Computed values

compound	symmetry	functional	net moment [μB per atom]
SnP2F12	Fd-3m, no. 227	HSE06+D3	0.00
eta-Zn2Mg	-	r2SCAN	0.00
Tl6Se3I	P2_1/m, no. 11	r²SCAN+rVV10	0.00
WTaAs2	P-6m2, no. 187	r²SCAN+rVV10	0.00
ZnCdAs4	Cc, no. 9	r2SCAN	0.00
BiAuCu2PdMg	Cm, no. 8	PBEsol	0.00
GaCa4LiAs4	P2_1, no. 4	r2SCAN	0.00
Hf2CN	R-3m	r2SCAN	0.00
Sc4As3Se	Pm-3m, no. 221	r²SCAN+rVV10	0.00
BiAsSe3	Pnma, no. 62	r²SCAN+rVV10	0.00
Co3Zr2YSb2Te	P3m1, no. 156	r2SCAN	0.00
LiNiCrP2O8	Pmma, no. 51	r²SCAN+U	0.00
Mo2Ta	Cmcm, no. 63	r2SCAN	0.00
Tc5Si3	P63/mcm	r2SCAN	0.00
ZnTiN2	I-42d	HSE06	0.00
Ti4SiN2	Cmcm, no. 63	r2SCAN	0.00